First-principles data

At the r2SCAN+SOC level, HgSbAs in #156 shows a density of states within about 0.2 eV of the Fermi level of 0.260 states/eV per atom and a mean Fermi velocity of 7.955 10⁵ m/s.
According to BEEF-vdW, a (110)-oriented MoRhPt surface in #107 (slab thickness = 7.7 Å) has a density of states within about 0.2 eV of the Fermi level of 1.175 states/eV per atom.
At the r2SCAN+SOC level, a (110)-oriented ScZrRuIr surface in #216 (slab thickness = 4.5 Å) shows a density of states within about 0.2 eV of the Fermi level of 0.470 states/eV per atom.
According to optPBE-vdW, the (100) surface of In4GeS3 in Pmmn (8.3 Å film) has a density of states within about 0.2 eV of the Fermi level of 0.496 states/eV per atom.